Computed values

Ba1 O6 Pb1 Zr2 (No. 123); DFT (PBE); V/N: 15 A^3/atom
ordered Hg₀.₅Cd₀.₅Te (No. 160); r2SCAN+rVV10 (remark: doubtful: it includes the strain energy of another functional's geometry); energy per atom referenced to the P4̄m2 atomic arrangement: -1.168 meV per atom
GeSi5N8 (Pm), -1% biaxial strain in the (001) plane; r2SCAN meta-GGA; energy relative to the unstrained structure: 3.149 meV per atom; average in-plane stress (σxx + σyy)/2 (tensile > 0): -4.679 GPa
Ag2 Al3 Co1 (No. 156), ferromagnetic; WC; magnetization M: 0.2 μ_B/atom
Sb2 Se1 Te2, 2D sheet, -0.5% in-plane biaxial strain; DFT (PBE) (remark: without LO-TO splitting); highest Γ-point phonon frequency: 182 cm-1
Ga1 S1 Se1 Tl1 (No. 187); HSE06 hybrid DFT; calculated Eg^dir: 0.644 eV
hexagonal CuSe, (0001) in-plane biaxial strain of +0.8%; DFT (PBEsol); lattice parameter a: 3.992 angstrom; unit-cell edge length c: 17.12 angstrom; density: 6.009 g/cm³; mean nearest-neighbor separation: 2.363 angstrom; minimum first-shell coordination distance d_min of Cu: 2.305 angstrom; longest Cu–neighbour distance in the first coordination sphere: 2.436 angstrom [lab value: unstrained CuSe (hexagonal, P63/mmc): a = 3.94, c = 17.26 Å; unstrained CuSe (klockmannite (α), P63/mmc): density = 5.99 g/cm³]
Br1 N1 Zr1 (No. 59); LDA (VWN) (remark: doubtful); effective mass of electrons: 0.45 m_e